Simulation summary

Zn₆S₂SeTe₃ (P3m1) by HSE06@PBE => computed max. energy gap near E_F 1.201 eV, computed HOMO-LUMO gap 1.201 eV
CsYO₂ (P6₃/mmc), neutral O self-interstitial, supercell of 32 atoms by HSE06@PBE => computed max. energy gap near E_F 4.494 eV, computed HOMO-LUMO gap 4.494 eV
ZrC (P6₃mc) by LAK => computed max. energy gap near E_F 1.062 eV, computed HOMO-LUMO gap 1.062 eV
Sc₂Ge₂Te₅ (P3̄m1), neutral Ge vacancy, supercell of 36 atoms by rev-vdW-DF2 => computed max. energy gap near E_F 0.738 eV, computed HOMO-LUMO gap 0.000 eV
cuprite-type Ag₂O (Pn3̄m) by r2SCANh => computed max. energy gap near E_F 1.119 eV, computed HOMO-LUMO gap 1.119 eV; vs experimental value: band gap = 1.2 eV (300 K)
Ti2Si3C5 (P3m1) by PBE => computed max. energy gap near E_F 1.091 eV, computed HOMO-LUMO gap 1.091 eV
Ga6P5As (Pmm2) by PBEsol => computed max. energy gap near E_F 1.246 eV, computed HOMO-LUMO gap 1.246 eV
Mg2SnSiN4 (I-4), Sb substituting for Si, 1 in 4 by PBEsol => computed max. energy gap near E_F 1.721 eV, computed HOMO-LUMO gap 0.000 eV